Simulation summary

crystal  system  functional  remark  thermochemical onset at 0 K [eV]
gas-phase dissociative ionization e⁻ + AlMe2(acac) → AlMe2⁺ + acac + 2 e⁻  acac: acetylacetonato  B2GP-PLYP-D3(BJ)//ωB97X-D3(BJ)  not checked against measurements  12.12
gas-phase dissociative ionization e⁻ + AuCl(CNMe) → AuCl + CNMe⁺ + 2 e⁻  CNMe: methyl isocyanide  ωB97M-V//ωB97X-D3(BJ)  not checked against measurements  14.11
the gas-phase ion-pair formation e⁻ + WF3(OH) → WF3⁺ + OH⁻ + e⁻  -  ωB97M-V//ωB97X-D3(BJ)  not checked against measurements; a ground state's spin is unsure; spin-contaminated  11.30
gas-phase ion-pair formation e⁻ + InCl2(OEt) → InCl2⁻ + OEt⁺ (rearranged) + e⁻  -  B2GP-PLYP-D3(BJ)//ωB97X-D3(BJ)  not checked against measurements  5.87
gas-phase dissociative ionization e⁻ + VO(OiPr)2 → V(OiPr)2⁺ + O + 2 e⁻  -  B2GP-PLYP-D3(BJ)//ωB97X-D3(BJ)  not checked against measurements  13.12
the gas-phase ion-pair formation e⁻ + RhCp(PMe3) → Rh(PMe3)⁺ + Cp⁻ + e⁻  -  ωB97M-V//ωB97X-D3(BJ)  not checked against measurements; a ground state's spin is unsure  7.21
gas-phase ion-pair dissociation e⁻ + MoClBr4 → MoClBr3⁺ + Br⁻ + e⁻  -  CCSD(T)//ωB97X-D3(BJ)  not checked against measurements; some of this molecule's thresholds have a large triples correction  6.47
the gas-phase dissociative ionization e⁻ + SiCl3(NH2) → SiCl2(NH2)⁺ + Cl + 2 e⁻  -  ωB97M-V//ωB97X-D3(BJ)  not checked against measurements  11.71
the gas-phase dissociative ionization e⁻ + AlCl(NH3) → AlCl + NH3⁺ + 2 e⁻  -  B2GP-PLYP-D3(BJ)//ωB97X-D3(BJ)  not checked against measurements  10.48
the gas-phase ion-pair formation e⁻ + BCl3 → BCl2⁺ + Cl⁻ + e⁻  -  r²SCAN-D4//ωB97X-D3(BJ)  not checked against measurements  8.85
gas-phase dissociative ionization e⁻ + SiMe3(nBu) → SiMe2(nBu) + CH3⁺ + 2 e⁻  -  PBE0-D3(BJ)//ωB97X-D3(BJ)  not checked against measurements  13.79
reaction CrBr4(g) + e⁻ → CrBr3⁺(g) + Br(g) + 2e⁻  -  ωB97M-V//ωB97X-D3(BJ)  not checked against measurements; the double hybrid and the other functionals disagree; a ground state's spin is unsure; spin-contaminated  11.62
the gas-phase dissociative ionization e⁻ + TiCl4(AsH3) → TiCl4 + AsH3⁺ + 2 e⁻  -  r²SCAN-D4//ωB97X-D3(BJ)  not checked against measurements  9.74
reaction CF3CF2CH3(g) + e⁻ → CH3CF2CF2⁺(g) + F(g) + 2e⁻  parent molecule: 1,1,1,2,2-pentafluoropropane  B2GP-PLYP-D3(BJ)//ωB97X-D3(BJ)  this method's mean absolute error is over its lab check's limit  13.85
gas-phase negative-ion formation process AlH + e⁻ → H + Al⁻  -  r²SCAN-D4//ωB97X-D3(BJ)  not checked against measurements  2.32
gas-phase ion-pair formation e⁻ + PH2(tBu) → PH(tBu)⁺ (rearranged) + H⁻ + e⁻  -  B2GP-PLYP-D3(BJ)//ωB97X-D3(BJ)  not checked against measurements  9.50
gas-phase ion-pair formation e⁻ + Ru(acac)2 → Ru(acac)⁺ + acac⁻ + e⁻  acac: acetylacetonato  ωB97M-V//ωB97X-D3(BJ)  not checked against measurements  8.25
dissociative ionization of gaseous GeCl(NH2) into Ge(NH2) + Cl⁺ + 2 e⁻ by electron impact  -  PBE0-D3(BJ)//ωB97X-D3(BJ)  not checked against measurements  17.14
gas-phase dissociative electron attachment e⁻ + n-C3F7I → C2F5⁻ + CF2I  parent molecule: heptafluoro-1-iodopropane  PBE0-D3(BJ)//ωB97X-D3(BJ)  not checked against measurements  1.79
gas-phase dissociative ionization e⁻ + MgMeCl → MgMe⁺ + Cl + 2 e⁻  -  r²SCAN-D4//ωB97X-D3(BJ)  not checked against measurements  11.57
gas-phase ion-pair formation e⁻ + Ti(C5Me5)(OMe) → Ti(C5Me5)⁺ + OCH3⁻ + e⁻  -  PBE0-D3(BJ)//ωB97X-D3(BJ)  not checked against measurements  8.56
the gas-phase dissociative ionization e⁻ + InF(NH2) → InF⁺ + NH2 + 2 e⁻  -  ωB97M-V//ωB97X-D3(BJ)  not checked against measurements  10.82
gas-phase dissociative ionization e⁻ + OPh → Ph⁺ + O + 2 e⁻  parent molecule: phenoxyl radical  CCSD(T)//ωB97X-D3(BJ)  not checked against measurements  13.57
gas-phase ion-pair formation e⁻ + Al(nPr)Cl2 → Al(nPr)Cl⁺ + Cl⁻ + e⁻  -  CCSD(T)//ωB97X-D3(BJ)  not checked against measurements  8.17
gas-phase dissociative electron attachment e⁻ + c-C4F6 → C4F5⁻ (SMILES F[C]1C(F)=C(F)C1(F)F) + F  parent molecule: hexafluorocyclobutene  B2GP-PLYP-D3(BJ)//ωB97X-D3(BJ)  not checked against measurements  2.72
gas-phase negative-ion formation process NiH + e⁻ → H + Ni⁻  -  ωB97M-V//ωB97X-D3(BJ)  not checked against measurements; the double hybrid and the other functionals disagree  1.91
gas-phase ion-pair dissociation e⁻ + WO2Br → WO2⁺ + Br⁻ + e⁻  -  PBE0-D3(BJ)//ωB97X-D3(BJ)  not checked against measurements  9.72
gas-phase dissociative electron attachment e⁻ + HfCl4(NCMe) → HfCl3(NCMe)⁻ + Cl  NCMe: acetonitrile  B2GP-PLYP-D3(BJ)//ωB97X-D3(BJ)  not checked against measurements  3.13
H-loss channel forming GeI3⁻ in DEA to gaseous GeHI3  -  r²SCAN-D4//ωB97X-D3(BJ)  not checked against measurements  -0.85
gas-phase dissociative ionization e⁻ + AlH(NMe2) → AlH⁺ + NMe2 + 2 e⁻  -  ωB97M-V//ωB97X-D3(BJ)  not checked against measurements  10.51
fragmentation of gaseous In(O2CH) into In⁻ and O2CH upon electron attachment  -  B2GP-PLYP-D3(BJ)//ωB97X-D3(BJ)  not checked against measurements; an atom's spin-orbit lowering may be too small  4.43
gas-phase dissociative electron attachment e⁻ + BHEt2 → BHEt + C2H5⁻  -  CCSD(T)//ωB97X-D3(BJ)  not checked against measurements  4.50